First-principles data

Compound	Space group	System	Theory	Result
orthorhombic WCoP	Pnma	[010] axis strained uniaxially by +2%	PET-OMat-S (machine-learned potential)	energy relative to the unstrained cell 3.078 meV/atom; uniaxial stress, positive in tension 4.093 GPa
Y3C2Br	P-3m1	+1.5% biaxial strain in the (0001) plane	LDA	energy relative to the unstrained cell 5.821 meV/atom; mean in-plane stress, positive in tension 3.340 GPa
monoclinic Ga4In2PAs5	Pm	(001)-plane biaxial strain: +0.8%	GGA-PBE	energy relative to the unstrained cell 1.212 meV/atom; mean in-plane stress, positive in tension 1.000 GPa
trigonal ordered HgS0.5Se0.5	P3m1	+1.5% strain along [0001], no Poisson relaxation	GGA-PBE	energy relative to the unstrained cell 1.510 meV/atom; uniaxial stress, positive in tension 1.130 GPa